Calculated properties

* reaction Cu(dmap)2* → Cu(dmap)* + dmap* on Al-terminated θ-CuAl2(001) precovered with 21.9 Cu per nm², 1.83 nm² cell, dmap: 1-dimethylamino-2-propoxide: rev-vdW-DF2 (remark: the layer has a lower arrangement that the search missed; the saddle has no imaginary mode on a rigid slab; the layer rearranges into a lower form than its reference; the layer is metastable) stretched Cu-O bond length in the TS geometry (bond breaking) 3.43 Å, net atomic Bader charges summed over the adsorbate in the transition state -0.81 e, zero-point energy correction to the forward activation energy -0.01 eV